DFT results

ordered Sn$_{0.25}$Ge$_{0.75}$O$_{2}$ (#10), zirconium substituting for tin (ZrSn), site fraction 1/4
functional: DFT (PBEsol)
ΔE$_{sub}$: -4.75 eV

Al3 Pd2 Y1 (#191), cadmium substituting for aluminum (CdAl), site fraction 1/18
functional: DFT (PBEsol)
ΔE$_{sub}$: 0.95 eV

Ge4 La2 Pd3 Ti1 (#21), cadmium substituting for palladium (CdPd) (5-fold site), site fraction 1/9
functional: PET-OMat-S (machine-learned potential)
ΔE$_{sub}$: 1.56 eV

pyrochlore calcium pyrotantalate, sulfur substituting for oxygen (SO) (next to 2 Ta), site fraction 1/28
functional: DFT (LDA)
remark: doubtful: it includes the strain energy of another functional's geometry
ΔE$_{sub}$: 4.91 eV

Bi3Se4 (R-3m), Ge substituting for Bi (site 2 of 2), 1 in 12
functional: r2SCAN+D3(BJ)
remark: doubtful
ΔE$_{sub}$: -0.01 eV

In3 Se4 (#166), cobalt substituting for indium (CoIn) (3-fold site), site fraction 1/12
functional: DFT (r2SCAN)
remark: doubtful: it includes the strain energy of another functional's geometry
ΔE$_{sub}$: 1.01 eV

Mo3 S2 Se6 W1 (#6), chromium substituting for molybdenum (CrMo) (site 2 of 3), site fraction 1/6
functional: rVV10
ΔE$_{sub}$: 0.71 eV

famatinite Cu3SbS4 (I-42m), P substituting for Sb, 1 in 4
functional: DFT (PBEsol)
ΔE$_{sub}$: -0.19 eV

Pt2 Sc1 Sn1 (#194), gallium substituting for tin (GaSn), site fraction 1/8
functional: r2SCAN+SOC
ΔE$_{sub}$: -0.28 eV

Hf2 S5 Se3 Ti2 (#6), tellurium substituting for selenium (TeSe) (site 1 of 3), site fraction 1/6
functional: HSE06+D3(BJ)
ΔE$_{sub}$: 0.92 eV

As2 In7 P2 Sb3 (#119), bismuth substituting for antimony (BiSb) (site 1 of 2), site fraction 1/6
functional: hybrid DFT (HSE06)
ΔE$_{sub}$: 0.47 eV

Sc3Ni8In (R3m), Ga substituting for In, 1 in 4
functional: r2SCAN+rVV10
ΔE$_{sub}$: -0.08 eV

As2 In4 P1 Sb1 (#121), zinc substituting for indium (ZnIn), site fraction 1/16
functional: hybrid DFT (HSE06)
remark: doubtful: it includes the strain energy of another functional's geometry
ΔE$_{sub}$: 0.84 eV

Ag1 In1 Mg2 Se4 (#8), lead substituting for silver (PbAg), site fraction 1/4
functional: hybrid DFT (HSE06)
remark: doubtful: it includes the strain energy of another functional's geometry
ΔE$_{sub}$: 1.16 eV

Mn3 Ni8 Sc1 (#156), zinc substituting for nickel (ZnNi) (site 1 of 4), site fraction 1/24
functional: DFT (r2SCAN)
ΔE$_{sub}$: -0.07 eV

Al2 As6 B1 Ga3 (#156), germanium substituting for aluminum (GeAl) (site 1 of 2), site fraction 1/6
functional: DFT (LDA)
remark: doubtful: it includes the strain energy of another functional's geometry
ΔE$_{sub}$: 1.63 eV

Ga1 La5 Te8 (#82), yttrium substituting for lanthanum (YLa) (site 2 of 2), site fraction 1/10
functional: MACE-MPA-0 (machine-learned potential)
ΔE$_{sub}$: 0.72 eV

S4 Sn3 Te4 Ti1 (#8), iodine substituting for tellurium (ITe) (site 1 of 3), site fraction 1/8
functional: MACE-MPA-0 (machine-learned potential)
ΔE$_{sub}$: -0.46 eV

Sb6 Sc1 Y5 (#12), germanium substituting for antimony (GeSb) (site 2 of 2), site fraction 1/18
functional: PET-OMAD-S (machine-learned potential)
ΔE$_{sub}$: 0.87 eV

S7 Se1 V1 W3 (#156), antimony substituting for selenium (Sb$_\text{Se}$), site fraction 1/4
functional: HSE06+D3(BJ)
remark: doubtful: it includes the strain energy of another functional's geometry
ΔE$_{sub}$: 2.48 eV

Al4 N3 P1 (#156), germanium substituting for phosphorus (GeP), site fraction 1/4
functional: PET-OMAD-S (machine-learned potential)
ΔE$_{sub}$: 1.26 eV

Ba2 Bi1 K1 O1 (#10), sulfur substituting for oxygen (SO), site fraction 1/6
functional: DFT (PBEsol)
ΔE$_{sub}$: 1.79 eV

TaCoAl5 (P4/mmm), Ir substituting for Co, 1 in 4
functional: DFT (PBEsol)
ΔE$_{sub}$: -0.56 eV

In3 Sr2 (#12), mercury substituting for indium (HgIn) (9-fold site), site fraction 1/18
functional: DFT (PBEsol)
ΔE$_{sub}$: -0.15 eV

HfPt3Se5Te3 (P3m1), As substituting for Se (site 4 of 5), 1 in 15
functional: r2SCAN+D3(BJ)
ΔE$_{sub}$: 0.19 eV

Cd5 Hg1 S6 (#3), nitrogen substituting for sulfur (NS) (next to 4 Cd), site fraction 1/12
functional: DFT (PBEsol)
ΔE$_{sub}$: 3.61 eV

Pt1 Si3 Y2 (#191), cobalt substituting for platinum (CoPt), site fraction 1/4
functional: r2SCAN+rVV10
ΔE$_{sub}$: 1.71 eV

Cu2 P3 Zr2 (#2), arsenic substituting for phosphorus (AsP) (next to 4 Cu and 3 Zr), site fraction 1/12
functional: DFT (PBEsol)
ΔE$_{sub}$: 0.69 eV

Co1 Ge2 In3 Sc3 (#157), arsenic substituting for germanium (AsGe), site fraction 1/6
functional: DFT (PBEsol)
ΔE$_{sub}$: -0.09 eV

A15 niobium-germanium, sodium substituting for germanium (NaGe), site fraction 1/8
functional: DFT (PBEsol)
ΔE$_{sub}$: 4.76 eV

Ca2Pt4ZnSi3 (P-4m2), Ag substituting for Pt (site 2 of 3), 1 in 16
functional: optB88-vdW
remark: doubtful: it includes the strain energy of another functional's geometry
ΔE$_{sub}$: 1.57 eV

Pt2Al (Pnma), Sn substituting for Al, 1 in 8
functional: MACE-MPA-0 (machine-learned potential)
ΔE$_{sub}$: 1.72 eV